Calculated properties

Rh4Sn3Pb5 (P-43m), -1.2% uniaxial strain along [110] | DFT-PBEsol | energy relative to the unstrained cell 0.297 meV/atom | uniaxial stress, positive in tension -0.447 GPa
GaAl3N4 (C2/m), -1% equibiaxial strain in (001) | DFT-PBEsol | energy relative to the unstrained cell 3.202 meV/atom | mean in-plane stress, positive in tension -5.726 GPa
Ga2AlSb3 (I-4m2), +3.6% strain along the [100] axis, no transverse cell relaxation | OFR2 | energy relative to the unstrained cell 11.02 meV/atom | uniaxial stress, positive in tension 3.357 GPa
HfTeSe (C2/m), +1.5% equibiaxial strain in (100) | rVV10 | energy relative to the unstrained cell 3.740 meV/atom | mean in-plane stress, positive in tension 1.414 GPa